Computed values

Formula & Symmetry & Theory & Plasma frequency [eV] & Rms Fermi velocity [×10⁵ m/s] & Resistivity times mean free path [×10⁻¹⁶ Ω m²] & Lowest plasma frequency [eV] & Highest plasma frequency [eV] & Resistivity times mean free path along best axis [×10⁻¹⁶ Ω m²] \\
\hline
Pt2Pd8Sb & C2/m & r²SCAN & 3.53 & 2.65 & 12.7 & 3.12 & 3.75 & 11.5 \\